First-principles data

slab model of the tetragonal Hf0.5Zr0.5O2 (101) surface (P42/nmc, free-standing, 6 cation layers), indexed on a 3.6 × 3.6 × 5.2 Å cell, Hf and Zr in alternate planes, bare, doped with 1 Ti for Hf per 45 Å² cell, dopants in the outermost cation layer
functional: LDA on r²SCAN+rVV10 geometries
remark: not checked against measurements; the doped film is only metastable
solution energy E_sol referenced to rutile-phase TiO2 and monoclinic HfO2: 0.357 eV per Ti
doping-induced change in the vacuum level difference (dopant-side surface minus opposite surface): -0.20 eV